Calculations on an O atom (bonded to 2 H, and to Si of the surface) of intact adsorbed H2O on clean (010)-oriented NiSi surface (Pnma convention, b shorter than a and c) (coverage 0.89 × 10¹⁴ cm⁻²) with PBEsol ΔSCF on r2SCAN+rVV10 geometries (remark: its lab check passed, but had no case like this; the thin slab distorts; the surface is metastable, as it has a lower form) yield an E$_{B}$(O 1s) (E$_{F}$ = 0, calibrated to one experimental line) of 534.18 eV.
With r2SCAN+rVV10//rev-vdW-DF2, we obtain for the sublimation Al2(C7H17N2O)2(Me)4(s) → Al2(C7H17N2O)2(Me)4(g) (C7H17N2O has SMILES CN(C)CC([O-])CN(C)C) (molecular crystal, space group P-1, 1 formula unit per primitive cell, hypothetical packing copied from the In analogue, an ordered model of a disordered crystal) (remark: the same calculation in rev-vdW-DF2 missed its lab check on differences between like compounds) an E$_{sub}$ (no ZPE or thermal corrections) of 138.1 kJ/mol and a Δ$_{sub}$H at 298 K (approximated by static Δ$_{sub}$E − 2RT) of 133.1 kJ/mol.
With RPBE//rev-vdW-DF2, we obtain for decomposition of adsorbed CCHCH$_{2}$CCCHCHC to adsorbed CHCHCCCH$_{2}$CHC and adsorbed atomic carbon on the Ir(111) surface an E$_{TS}$ − E$_{IS}$, with the adsorbed reactant as initial state of 1.80 eV.
With LAK + Landauer transport, we obtain for the (311) twin plane boundary in C11b-phase WSi$_{2}$ (remark: the same calculation in r2SCAN missed its lab check on pure metals' clean boundaries; sensitive to the cell, as the crystal has few channels) an AR of 15.1 fΩ m², an average reflection probability R of 66.4 % and an area-normalised Landauer conductance, G/A of 0.04406 ×10¹⁵ S/m².
With PBEsol, we obtain for polar o-ZrO$_{2}$ with 6.25% of the cations replaced by Ti (film orientation (001), biaxial strain -3%, one Zr$_{30}$Ti$_{2}$O$_{64}$ SQS, switching path: uniform, via Pbcm, oxygen through the cation planes) (remark: not checked against measurements) a polarisation switching barrier of 82.5 meV per formula unit, an end-point energy difference of the switching path (final minus initial) at fixed dopant arrangement of 0.2 meV per formula unit and a half of the polarisation reversal 2P_s along the c-axis of 63.3 μC/cm2.
With harmonic transition-state theory on r2SCAN+rVV10//rev-vdW-DF2, we obtain for the surface reaction Al(N(CH$_{3}$)$_{2}$)(CH$_{3}$)$_{2}$(ads) → Al(CH$_{3}$)$_{2}$(ads) + N(CH$_{3}$)$_{2}$(ads) on the Al termination of Al$_{3}$Ta(110) (remark: the same calculation in rev-vdW-DF2 missed its lab check on barriers) a base-10 logarithm of the forward reaction rate constant in s⁻¹ at 200 °C of 3.9, a base-10 logarithm of the forward reaction rate constant in s⁻¹ at 300 °C of 5.6, a base-10 logarithm of the forward reaction rate constant in s⁻¹ at 400 °C of 6.8, a log10 of the reverse rate constant in s⁻¹ at 300 °C, per site at unit coverages of 8.6 and a reactive sticking coefficient at 300 °C (log10) of 0.0.
Calculations on the dissociation of adsorbed HCl into adsorbed Cl and H on Mo(110) with 5.3 preadsorbed C atoms per nm² (periodic surface cell of 1.12 square nanometres) with rev-vdW-DF2 (remark: this method missed its lab check on clean surfaces' barriers; an adsorbed state may be short-lived; the layer has a lower arrangement that the search missed; the saddle is mainly another motion than the bond's breaking) yield an E$_{TS}$ − E$_{IS}$, with the adsorbed reactant as initial state of 0.05 eV.
With HSE06, we obtain for a substitutional rhenium impurity at the indium site in cubic indium oxide (charge-state-specific ground-state geometry) (remark: the supercell may bias an open shell's anisotropy; not checked against measurements) a lowest of the three principal elastic dipole components, charge +2, Fermi level pinned to the VBM (positive = lattice dilation) of -3.6 eV, an elastic dipole tensor, middle principal component, q = +2, E$_{F}$ at VBM, positive if the defect expands the lattice of -3.2 eV and a most positive principal value of the elastic dipole tensor for charge state +2, Fermi level pinned at the VBM (positive for an expansive defect) of -2.9 eV.
Calculations on the etch reaction ZrF4(s) + H(Me2amd)(g) → ZrF3(Me2amd)(g) + HF(g) (Me2amd = N,N'-dimethylacetamidinate) of ZrF$_{4}$(s) in C2/c with rev-vdW-DF2//r2SCAN+rVV10 (remark: only r2SCAN+rVV10 has a lab check's verdict) yield an overall ΔE per removed atom of 2.23 eV.
With HISS, we obtain for regular In-O bond near the a-Al$_{2}$O$_{3}$/a-In$_{3}$GaZn$_{2}$O$_{8}$ interface (1.7 Å into the amorphous In3GaZn2O8 from interface 1, total charge 0, reaction: among the atoms of In-O + HF, a step that breaks In-O, Zn-O, O-Al and O-H and forms Ga-F, In-O, In-O and O-H) (remark: one path at one site in one model; not checked against measurements) a reaction energy, ΔE of -1.02 eV.
With HSE06+D3(BJ), we obtain for V_S near the a-Al$_{2}$O$_{3}$/1L-MoS$_{2}$ interface (1.5 Å into the monolayer MoS2 from interface 1, total charge 0, reaction: the S vacancy + H2 → 2 H on its cations) (remark: one path at one site in one model; not checked against measurements) a reaction energy, ΔE of -0.52 eV.
With transition-state theory on rev-vdW-DF2//r2SCAN+rVV10, we obtain for the reaction Hf(NMe2)4 → Hf(NMe2)3* + NMe2* (Hf(NMe2)4 = tetrakis(dimethylamido)hafnium) at a full inhibitor layer of 1,3-diisopropylimidazol-2-ylidene (bound by IiPr → C9H15N2* + ½ H2; 1.3 per nm²) on clean W(110) (cell footprint 1.48 nm², gas pressure set to 10 Pa) (remark: not checked against measurements; from a constrained structure, not a true saddle; the product can fall back, so it assumes a further step that takes 1 s; the top may be a constrained point on the way into the layer; with estimated vibrations) a common logarithm of the net per-site reaction rate in s⁻¹ at 150 °C, competition from other reactions ignored of -9.8, a common logarithm of the net per-site reaction rate in s⁻¹ at 250 °C, competition from other reactions ignored of -11.7 and a common logarithm of the net per-site reaction rate in s⁻¹ at 350 °C, competition from other reactions ignored of -13.0.
Calculations on an In atom (neighbours O at 2.06, 2.07, 2.11 and 2.64 Å; nearest metal Ga at 3.28 Å; 1.91 Å from the defect) with the most spin in its sphere at an O vacancy (charge +1; the missing O was bonded to 2 In and 1 Ga; nearest metals In at 1.9 Å, In at 2.0 Å, Ga at 2.6 Å, Ga at 2.7 Å and In at 3.5 Å) in amorphous InGaZnO$_{4}$ (a-InGaZnO$_{4}$) with HSE06 on r2SCAN geometries (remark: a learned potential made the glass) yield a local s spin magnetization inside the PAW sphere of 0.104 electrons, a p spin population ρ$_{p}$ inside the atom's PAW sphere of 0.071 electrons and a d contribution to the atomic spin moment inside the PAW sphere of 0.004 electrons.
Calculations on gaseous Mo(CNMe) (name: (methyl isocyanide)molybdenum) with ωB97M-V//ωB97X-D3(BJ) (remark: a ground state's spin is unsure; spin-contaminated) yield an anion relaxation energy (E$_{relaxed}$ − E$_{neutral}$ geometry) of -0.03 eV.
With rev-vdW-DF2, we obtain for the band of the Si-H stretch of SiH3 bonded to Ge (2 modes per cell) at the reacting site after the step Si2H6(g) → SiH3* + SiH3* (at two bonded surface atoms (bare Ge and bare Ge)) on otherwise H-passivated (110) surface of Si (slab model with a cell area of 1.3 nm²) (remark: not checked against measurements; the product may have lower forms) an out-of-plane IR intensity per cell of 0.1 km/mol.
With rev-vdW-DF2, we obtain for the CH$_{2}$C(O)CHCC(CC)CC adsorbate on Ru(10$\bar{1}$1) (remark: this method missed its lab check) a ΔE$_{f}$ (vs. CH$_{4}$(g), H$_{2}$O(g), H$_{2}$(g)) of 9.70 eV.
Calculations on [Sr(C$_{6}$H$_{4}$O$_{2}$)(H$_{2}$O)$_{6}$](aq) (distorted dodecahedral, singlet, ligand bound by 2 phenolic O; ligand, in any protonation state: catecholate) with B3LYP-D4/C-PCM with no outer waters yield an O–H bond length for the most positively charged H of 0.970 angstrom, a ZPVE of 594.0 kJ/mol and a Sr coordination number of 8.
With r2SCAN-D4//ωB97X-D3(BJ), we obtain for the reaction VOF$_{3}$(g) → VF$_{3}$(g) + O(g) (remark: not checked against measurements) a D_0 of 6.29 eV.
Calculations on a C atom (in C7H10HfN; bonded to H, 2 C and Hf; one of 5 alike) of the adsorbed product of the step O-Hf(C5H5)(NMe2)2* → O-Hf(C5H5)(NMeCH2)* + HNMe2 (earlier: HfCp(NMe2)3 binds at O-H and loses NMe2 as HNMe2) on (101) surface of α-cristobalite SiO$_{2}$ with a single-silanol density of 4.9 nm⁻² (coverage 0.61 × 10¹⁴ cm⁻²) with HSE06 ΔSCF on r2SCAN+rVV10 geometries (remark: not checked against measurements; the product may have lower forms) yield a C 1s binding energy shift relative to C bonded to H, 2 C and Hf in gas-phase HfCp(NMe2)3 of -0.02 eV.
With r²SCAN, we obtain for an O atom (bonded to 2 In and 1 Zn; to 3 In without the defect; 3.90 Å from the defect) at an O vacancy (charge +2; the missing O was bonded to 2 In and 1 Zn; nearest metals Zn at 2.0 Å, In at 2.3 Å, In at 2.6 Å, Ga at 3.2 Å and Zn at 3.3 Å) in amorphous oxide with a metal composition of In:Ga:Zn = 3:1:2 (remark: not checked against measurements; a learned potential made the glass; without the cell's charged background, about 0.2 eV higher per unit of positive charge; with the core hole its sign may differ) an initial-state O 1s core-level shift (CLS) from the mean O binding energy in the defect-free film of -0.59 eV and an initial-state ΔBE(O 1s) vs. the same atom without the defect of -0.11 eV.
Calculations on a short-circuited SrRuO$_{3}$/PbTiO$_{3}$/SrRuO$_{3}$ (001) capacitor with a tetragonal P4mm film and SrO-terminated electrodes (17 cation planes thick, ending in TiO2, cubic perovskite SrRuO3 strained to fit the film, abrupt single-domain model, with Al in place of all the outermost cations at its top interface, polarized toward the top interface) with LDA on r2SCAN+rVV10 geometries (remark: the same calculation in HSE06 missed its lab check; carriers spilled into the film in r2SCAN+rVV10, so barriers and fields reflect a pinned band edge, not the interface) yield an electron barrier Φ$_{e}$ at the interface with negative bound polarization charge of 1.62 eV, an electron barrier height for polarization directed toward the interface of 0.69 eV, a hole injection barrier at the electrode from which the polarization points away of -0.01 eV and a Φ$_{p}$ (P pointing toward the interface) of 0.92 eV.
With ωB97X-D3(BJ), we obtain for gaseous CoCl(CO)3⁻ (doublet, anion of: tricarbonylchlorocobalt) a Hirshfeld partial charge on cobalt of -0.10 e, a Hirshfeld partial charge on chlorine of -0.47 e, a least positive Hirshfeld partial charge among the CO ligands of -0.16 e, a highest net charge on an individual carbonyl ligand from Hirshfeld population analysis of -0.11 e, a Hirshfeld spin density on Co of 1.08 and a Hirshfeld spin density on Cl of 0.06.
With HISS, we obtain for a Si vacancy with added H near the interface of HfO2/SiO2 on Si0.75Ge0.25(001) strained to Si (3.1 Å into the Si$_{0.75}$Ge$_{0.25}$ from interface 1, its upper (001) face against SiO$_{2}$) (remark: one site in one model; a metastable level in HSE06; the same calculation in HSE06 missed its lab check) a (0/-1) charge transition level above the VBM of Si$_{0.75}$Ge$_{0.25}$ of 0.80 eV.
With RPBE//r2SCAN+rVV10, we obtain for the removal of one surface atom as Al(g) on aluminum (110) surface, bare before adsorption, with 17.8 × 10¹⁴ N atoms/cm² adsorbed (in-plane supercell area: 0.90 nm2) (remark: not checked against measurements; a rebuilt layer, which a real surface needn't reach; an upper bound) a removal energy at the easiest site found, with any ligands taken from the surface of 3.65 eV.